Simulation summary

Calculations on Eu3Be3Si2As (P-6m2, no. 187) with r2SCAN+rVV10 yield a shear elastic modulus of 60.2 GPa and a Young's modulus (Y) of 140 GPa. With DFT-PBE, we obtain for FeWO4 (P2/c, no. 13) an E_f of -1.73 eV atom⁻¹. As measured, FeWO4 (P2/c) has a formation enthalpy of -1155 kJ/mol (298 K). With DFT-r2SCAN, we obtain for BaPb2F6 (P-3m1, no. 164) a magnetic moment of 0.00 Bohr magnetons per atom. With DFT-r2SCAN, we obtain for Ca9Ge (I4/mmm, no. 139) a magnetic moment of 0.22 Bohr magnetons per atom. Calculations on Ba4MnO5 (Cmcm, no. 63) with r2SCAN+U yield a calculated band gap of 1.78 eV. Calculations on Cs2FeO3 (Cmcm) with r2SCAN+U yield a ρ_calc of 5.29 g/cc. With DFT-r2SCAN, we obtain for KB5C (I4/mmm, no. 139) a bulk modulus B_0 of 155 GPa. With DFT-PBE, we obtain for CsRbSe (Pnma, no. 62) a ρ_calc of 3.43 g/cc, an E_compound − E_competing phases of 5 meV per atom and a cohesive energy (E_coh) of 2.44 eV atom⁻¹. Calculations on Na4Pt4CdSn (C2, no. 5) with DFT-r2SCAN yield a calculated band gap of 0.00 eV. Calculations on monoclinic Y2O3 (C2/m, no. 12) with DD-r2SCANH with spin-orbit coupling yield a DD-r²SCANH E_g(min. direct) − E_g(fundamental) of 0.21 eV. With r2SCAN+rVV10, we obtain for LiCa4 (R-3m, no. 166) an atomic volume of 39.4 A^3/atom. With DFT-r2SCAN, we obtain for β-YSF a ρ_calc of 3.92 g/cc and a cohesive energy (E_coh) of 5.96 eV atom⁻¹. In the lab, YSF (P63/mmc) shows a density of 3.93 g/cm³ (hexagonal β, 293 K, directly measured, not X-ray, direct density measurement). With DFT-r2SCAN, we obtain for Eu2BrF3 (P-3m1) an E_f of -3.65 eV atom⁻¹. With HSEsol, we obtain for BaLuCuSe3 (Cmcm, no. 63) an atomic volume of 24.4 A^3/atom. With r2SCAN+U, we obtain for NaU3O8 (R-3, no. 148) a calculated band gap of 1.51 eV. Calculations on Ba5LaNi2O10 (Fmm2, no. 42) with r2SCAN+U yield a calculated band gap of 0.00 eV.